According to r²SCAN, a silicon vacancy near the interface of HfO2/SiO2 on Si0.5Ge0.5(001) coherently strained to Si (7.4 Å into the Si0.5Ge0.5 from interface 1, the upper (001) face of Si0.5Ge0.5 against SiO2, at a site bonded to 4 Si, Fermi level at the VBM of Si0.5Ge0.5, against Si) (remark: one site in one model; the defect moves or rebonds away from this site; its rebonding leaves an atom further out short of a bond; not converged with the cell's size; not checked against measurements) has a formation energy of the defect with charge q = +1 of 2.76 eV. According to RPBE//rev-vdW-DF2, SiHF/HfSi(210) (Si termination, lattice parameters b < c < a) (remark: the same calculation in rev-vdW-DF2 missed its lab check) has a formation energy referenced to gas-phase HF, SiH4 and H2 of -1.14 eV. According to optB88-vdW//rev-vdW-DF2, OH adsorbed on CH3C-precovered Ir(111) with 5.8 CH3C per nm² (surface cell area 1.03 nm²) (remark: the same calculation in rev-vdW-DF2 missed its lab check on clean surfaces) has a formation energy relative to H2O(g) and H2(g) of 0.17 eV and an E_ads − E_ads(clean surface), positive if weaker of -0.01 eV. According to HSE, an O vacancy near the amorphous Al2O3/β-Ga2O3(-201) interface (1.1 Å into the amorphous Al2O3 from interface 1, at a site bonded to 3 Al, Fermi level at the VBM of β-Ga2O3, against O2 molecules) (remark: one site in one model; not checked against measurements) has a formation energy of the defect with charge q = +1 of 3.23 eV and a formation energy of the defect with charge q = 0 of 6.54 eV. At the HSE level, interstitial H near the interface of GeO2 on Ge(110) (0.9 Å into the amorphous GeO2 from interface 2, bonded to 1 O at charge +1, bonded to 1 O at charge -1, Fermi level at the VBM of Ge, against H2 molecules) (remark: one site in one model; the H stays a proton, with its electrons on the stack's own atoms; not checked against measurements) shows a formation energy of the defect with charge q = 0 of 0.60 eV. At the r²SCAN level, an Al vacancy near the interface of a SiO2 layer on the polar faces of Al0.25Ga0.75N (5.9 Å into the Al0.25Ga0.75N from interface 1, the metal face, (0001), of Al0.25Ga0.75N against SiO2, at a site bonded to 4 N, Fermi level at the VBM of Al0.25Ga0.75N, against fcc Al) (remark: one site in one model; the defect moves or rebonds away from this site; includes a wider rearrangement of the stack; not converged with the cell's size; an unsure charge correction; not checked against measurements) shows a formation energy of the defect with charge q = +4 of 8.60 eV. According to r2SCAN+rVV10//rev-vdW-DF2, CH3C(CH3)NCCH2(ads) on the mixed Ni–Si termination of NiSi(010) (unit cell edges b < a < c) (remark: the same calculation in rev-vdW-DF2 missed its lab check) has a formation energy referenced to gas-phase CH4, NH3 and H2 of 4.18 eV. At the r2SCAN+rVV10//rev-vdW-DF2 level, SiH2CH3 adsorbed on Si-terminated TaSi2(10-12) with 11.8 × 10¹⁴ atoms/cm² of predeposited Si (surface cell area 1.53 nm²) (remark: the same calculation in rev-vdW-DF2 missed its lab check on clean surfaces) shows a formation energy referenced to gas-phase CH4, SiH4 and H2 of -0.84 eV and an E_ads − E_ads(clean surface), positive if weaker of 0.06 eV. According to HISS, an As vacancy near the Al2O3/Ga-terminated GaAs(001) interface (1.7 Å into the GaAs from interface 1, the upper cation-terminated (001) face of GaAs against Al2O3, at a site bonded to 4 Ga, Fermi level at the VBM of GaAs, against grey As) (remark: one site in one model; the defect moves or rebonds away from this site; includes a wider rearrangement of the stack; not converged with the cell's size; not checked against measurements) has a formation energy of the defect with charge q = +3 of 2.86 eV and a formation energy of the defect with charge q = +2 of 2.44 eV. According to HSE, V_C near the interface of SiO2 on the 4H polytype of SiC, (1-100) face (2.1 Å into the 4H-SiC from interface 2, at a site bonded to 4 Si, Fermi level at the VBM of 4H-SiC, against graphite) (remark: one site in one model; not checked against measurements) has a formation energy of the defect with charge q = 0 of 4.64 eV, a formation energy of the defect with charge q = -1 of 7.27 eV and a formation energy of the defect with charge q = -2 of 10.17 eV. According to HSE, interstitial O near the interface of amorphous HfO2 on amorphous InGaZnO4 (4.5 Å into the amorphous InGaZnO4 from interface 2, bonded to 2 O at charge +2, bonded to 1 In + 2 Zn at charge -2, Fermi level at the VBM of amorphous InGaZnO4, against O2 molecules) (remark: one site in one model; not converged with the cell's size; not checked against measurements) has a formation energy of the defect with charge q = +2 of -0.60 eV and a formation energy of the defect with charge q = +1 of 0.02 eV. At the optB88-vdW//rev-vdW-DF2 level, Al(C2H5)F adsorbed on Al-terminated Ni2Al3(10-11) (remark: the same calculation in rev-vdW-DF2 missed its lab check) shows a reaction energy to form it from solid aluminum and gaseous CH4, HF and H2 of -1.38 eV. At the optB88-vdW//rev-vdW-DF2 level, CH3CH(CH3)NCHCHNC(CH3)CH3 on Ni(111) (remark: the same calculation in rev-vdW-DF2 missed its lab check) shows a formation energy referenced to gas-phase CH4, NH3 and H2 of 5.89 eV. According to r²SCAN, O vacancy near the amorphous Y2O3/amorphous SiO2 interface (with the Fermi level at the a-Y2O3 VBM and O2 molecules as reference state, 3.0 Å into a-SiO2 from interface 1, 2 silicon neighbors) (remark: one site in one model; not checked against measurements) has a formation energy of the defect with charge q = +1 of 4.95 eV and a formation energy of the defect with charge q = 0 of 4.90 eV. At the r²SCAN level, self-trapped holes (a peroxide at charge +2) in amorphous In-Zn oxide (In:Zn = 5:1) (arithmetic mean over sites at the VB maximum, EC − EF = 0, reference: pristine film) (remark: a learned potential made the glass; not checked against measurements, and a related check on crystals missed) shows a formation energy at charge +2 of 1.65 eV. At the r²SCAN level, H interstitial near the o-Hf0.5Zr0.5O2(100)/a-Al2O3 interface (5.4 Å into the amorphous Al2O3 from interface 2, bonded to 1 O at charge +1, bonded to 2 Al at charge -1, Fermi level at the VBM of orthorhombic Hf0.5Zr0.5O2, against H2 molecules) (remark: one site in one model; not checked against measurements) shows a formation energy of the defect with charge q = +1 of -2.13 eV and a formation energy of the defect with charge q = 0 of 2.51 eV. At the rev-vdW-DF2 level, CHNH2 on the Al-terminated (110) surface of D0₂₃ ZrAl3 (remark: this method missed its lab check) shows a formation energy referenced to gas-phase CH4, NH3 and H2 of 1.22 eV. At the HISS level, an In vacancy close to the interface between HfO2 and the In-terminated InAs(001) surface (0.2 Å into the InAs from interface 2, the lower cation-terminated (001) face of InAs against HfO2, at a site bonded to 2 As + 3 O, Fermi level at the VBM of InAs, against tetragonal In) (remark: one site in one model; includes a wider rearrangement of the stack; the defect moves or rebonds away from this site; not converged with the cell's size; a hybrid's energy for a metal is a doubtful reference; not checked against measurements) shows a formation energy of the defect with charge q = +1 of 1.73 eV and a formation energy of the defect with charge q = -3 of 4.90 eV. At the rev-vdW-DF2 level, CH2OH adsorbed on Ru(10-15) precovered with 0.6 cymene per nm² (1.69 nm² cell, cymene: p-cymene) (remark: this method missed its lab check on clean surfaces; the search may have missed a lower arrangement of the layer) shows a formation energy referenced to gas-phase CH4, H2O and H2 of 0.35 eV. According to rev-vdW-DF2, Al(N(CH3)2)Cl adsorbed on Al/Cu-terminated θ-CuAl2(101) (remark: this method missed its lab check) has a ΔEf (vs. Al(s), CH4(g), NH3(g), HCl(g), H2(g)) of -0.96 eV. At the rev-vdW-DF2 level, CHOH on Rh(100) (remark: this method missed its lab check) shows a formation energy referenced to gas-phase CH4, H2O and H2 of 0.92 eV. According to r²SCAN, Ga replacing As near the interface between an Al2O3 overlayer and cation-terminated In0.5Ga0.5As(001) (4.7 Å into the In0.5Ga0.5As from interface 2, the lower cation-terminated (001) face of In0.5Ga0.5As against Al2O3, at a site bonded to 2 Ga + 2 In, Fermi level at the VBM of In0.5Ga0.5As, against α-Ga and grey As) (remark: one site in one model; not checked against measurements) has a formation energy of the defect with charge q = +1 of 2.29 eV, a formation energy of the defect with charge q = -1 of 2.23 eV and a formation energy of the defect with charge q = -2 of 2.75 eV. At the HISS level, an O vacancy near the interface of amorphous Al2O3 on bixbyite In2O3(001) (1.1 Å into the amorphous Al2O3 from interface 2, at a site bonded to 3 Al + 1 In, Fermi level at the VBM of bixbyite In2O3, against O2 molecules) (remark: one site in one model; not checked against measurements) shows a formation energy of the defect with charge q = 0 of 5.82 eV. At the rev-vdW-DF2 level, Al(CH3)-precovered (5.7 nm⁻²), Al-terminated Al3Ti(110) with adsorbed Ti(CH3)Cl (surface cell area 1.4 nm²) (remark: this method missed its lab check on clean surfaces; the layer has a lower arrangement that the search missed; the search may have missed a lower arrangement of the layer) shows a reaction energy to form it from solid titanium and gaseous CH4, HCl and H2 of -1.56 eV and an E_ads − E_ads(clean surface), positive if weaker of 0.03 eV.